Q: What does DFT (PBEsol) give for rhombohedral La2GaFeO6 in R-3 (remark: not the ground state; doubtful)?
A: The hole mass (harmonic mean over directions) is 1.077 m_e.

Q: What does HSE03 give for tetragonal CaPtAsN in P4/nmm?
A: The calculated band gap is 0.00 eV.

Task: estimate the r2SCAN meta-GGA result for rhombohedral K3RbBeAs2 in R3m.
Answer: calculated band gap 1.29 eV

Q: What does rVV10 give for 1T-PdS2?
A: The density of states within about 0.4 eV of the Fermi level is 0.358 states/eV per atom and the highest zone-centre vibration of the computed cell is 305.3 cm⁻¹.

Q: What does optB88-vdW give for orthorhombic Pb4Se2STe in Cmmm (remark: doubtful: it includes the strain energy of another functional's geometry)?
A: The energy of mixing from Pb4Se3Te and Pb4S3Te in the Cmmm structure is -7.324 meV/atom.

Q: What does AM05 give for monoclinic MgSiO3 in C2/m (remark: doubtful: it includes the strain energy of another functional's geometry)?
A: The energy of formation is -2.81 eV per atom.
When Mg2Si2O6 (enstatite, Pbca) is measured, the formation enthalpy is -3089.4 kJ/mol (298 K).

Task: estimate the r²SCAN+rVV10 result for monoclinic W4CuAgAl6 in C2/m.
Answer: density of states within about 0.4 eV of the Fermi level 0.476 states/eV per atom

Q: What does optB88-vdW give for tetragonal LaGa6Si in P4/mmm (at the lattice parameters of LaGa6Al) (remark: doubtful)?
A: The density of states within about 0.2 eV of the Fermi level is 0.391 states/eV per atom.

Task: estimate the optB88-vdW result for trigonal Cr2WRh9 in P-3m1 (remark: doubtful: it includes the strain energy of another functional's geometry).
Answer: energy of formation -0.16 eV per atom

Q: What does DFT (PBEsol) give for BaMg2AuZn in I4mm?
A: The volume is 24.7 Å³ per atom.

Task: estimate the vdW-DF2 result for hexagonal AlGa3O4F4 in P-6m2.
Answer: elastic constant C33 361.8 GPa, elastic constant C44 45.01 GPa, Poisson's ratio (Hill average) 0.311, longitudinal speed of sound in a polycrystal 7.224 km/s, transverse speed of sound in a polycrystal 3.783 km/s and elastic Debye temperature 546.5 K

Task: estimate the r2SCAN meta-GGA result for TaNbCo3Cu in R3m (+1.5% biaxial strain in the (0001) plane) (remark: without LO-TO splitting).
Answer: top optical phonon 384 cm⁻¹

Task: estimate the GAM result for trigonal La2YO3 in P-3m1 (under biaxial strain of -2.4% in the (0001) plane).
Answer: volume 16.3 Å³ per atom

Task: estimate the DFT (PBEsol) result for monoclinic BaSr3Cd2Sb4 in Cm.
Answer: volume 33.9 Å³ per atom

Task: estimate the MS0 result for tetragonal CaMg2Hg2 in I4/mmm.
Answer: calculated band gap 0.00 eV

Q: What does r2SCAN meta-GGA give for orthorhombic Ga2Al2N3P in Cmm2 (under biaxial strain of +1% in the (001) plane)?
A: The energy relative to the unstrained cell is 1.864 meV/atom and the mean in-plane stress, positive in tension is 2.276 GPa.

Task: estimate the LC-ωPBE result for cubic ZrRu2Si in Fm-3m.
Answer: calculated smallest direct gap 5.191 eV

Q: What does DFT (PBEsol) give for tetragonal BaSr3Ni4Si4 in I4mm?
A: The density of states within about 0.4 eV of the Fermi level is 0.691 states/eV per atom.

Task: estimate the vdW-DF3-opt1 result for monoclinic SiSSe in C2/m (under biaxial strain of -3% in the (001) plane) (remark: doubtful: it relaxed to a cell whose proportions differ from the given one's by over 8%).
Answer: calculated band gap 1.85 eV

Q: What does r2SCAN meta-GGA give for Gd5YAg4Al2 in I4/mmm?
A: The volume is 24.2 Å³ per atom.

Task: estimate the r²SCANh result for YAgSeS in P3m1.
Answer: calculated smallest direct gap 2.792 eV

Task: estimate the WC result for K2NaSbS2Se2 in Fmm2 (remark: doubtful: it includes the strain energy of another functional's geometry).
Answer: energy of formation -0.83 eV per atom

Q: What does optB88-vdW give for cubic RuPdGaAl in F-43m?
A: The density of states within about 0.2 eV of the Fermi level is 0.408 states/eV per atom and the mean Fermi velocity is 4.695 10⁵ m/s.

Q: What does PET-OMat-S (machine-learned potential) give for orthorhombic AlB3P2Sb2 in Cmm2?
A: The energy of formation is 0.20 eV per atom.

Q: What does r2SCAN meta-GGA give for hexagonal CuAu in P6/mmm (remark: without LO-TO splitting)?
A: The top optical phonon is 239 cm⁻¹.

Task: estimate the DFT (PBEsol) result for tetragonal Ca2ZnO2ClBr in I4mm.
Answer: calculated smallest direct gap 2.891 eV

Q: What does PBE0 give for tetragonal Cs2ThBr5I in I4mm (+1.6% [100] uniaxial strain) (remark: without LO-TO splitting)?
A: The top optical phonon is 186 cm⁻¹.

Task: estimate the HSE06 hybrid DFT result for tetragonal TaPd6Zn in P4/mmm.
Answer: density of states within about 0.2 eV of the Fermi level 0.213 states/eV per atom

Task: estimate the optB86b-vdW result for tetragonal Hf3C2N in I4/mmm.
Answer: density of states within about 0.2 eV of the Fermi level 0.196 states/eV per atom

Task: estimate the r²SCAN+rVV10 result for HfNbPtS6 in P3m1 (on the lattice of HfTiPtS6) (remark: without LO-TO splitting).
Answer: top optical phonon 375 cm⁻¹

Task: estimate the DFT (PBEsol) result for LuSb2O4Cl in P4/mmm.
Answer: calculated band gap 0.74 eV

Q: What does r2SCAN meta-GGA give for Ta3In in P63/mmc?
A: The volume is 18.8 Å³ per atom.